Computed values

Compound & Space group & experiment & Method & Formation energy from the elements [eV/atom] \\
\hline
HfZrN$_2$ & P4/mmm & - & DFT-PBEsol & -2.0 \\
Ni$_2$CuAu$_5$ & P2/m & - & DFT (LDA) & 0.1 \\
PbCl2-type BaF$_2$ & - & BaF2 (Fm-3m): formation enthalpy -286 kcal/mol (298 K) & r²SCAN+rVV10 & -4.2 \\
NiCu2 & I4/mmm & - & SevenNet-l3i5 (machine-learned potential) & 0.0 \\